Formula, Symmetry, Case, Functional, Remark, Result
Li2HfZn3 intermetallic, "P4/mmm, tetragonal", -, PET-OMAD-S (machine-learned potential), -, volume per atom 15.0 Å3/atom
KIn3As2Te2, "P-4m2, tetragonal", -, r2SCAN, without LO-TO splitting, highest Γ-point phonon frequency 217 cm^-1
CaZrHf2O7, C2, -, PBEsol, -, calculated direct band gap 4.661 eV
ZrMoSe3Te, P3m1, -0.5% biaxial strain in the (0001) plane, HSE06, -, calculated band-gap energy 0.00 eV
cesium sodium tantalum sulfide CsNa2TaS4, "I-42m, tetragonal", -, LDA, -, conduction-band effective mass 0.95 m0
HfScRh2Cu2Si4, "C222, orthorhombic", -, PBEsol, -, enthalpy of formation -0.75 eV/atom
VFe3, Pm-3m, +0.5% uniaxial strain along [111], PBEsol, doubtful; without LO-TO splitting, highest Γ-point phonon frequency 331 cm^-1
ZrAuCu4, P6/mmm, -, SevenNet-l3i5 (machine-learned potential), without LO-TO splitting, highest Γ-point phonon frequency 200 cm^-1
TlAlPAs, "Cm, monoclinic", -, PET-OMat-S (machine-learned potential), -, enthalpy of formation -0.17 eV/atom
YZnSbO, "R-3m, rhombohedral", -, MACE-MPA-0 (machine-learned potential), -, lowest Γ-point phonon frequency excluding acoustic modes (imaginary reported as negative) 52.77 cm^-1
palladium lead fluoride PdPbF6, "R-3, rhombohedral", +2% biaxial strain in the (0001) plane, SG4, -, mean clamped-ion dielectric constant 3.761; mean long-wavelength refractive index 1.939
Ti2IrAl3 intermetallic, "R-3m, rhombohedral", -, PBEsol, -, compression modulus 157 GPa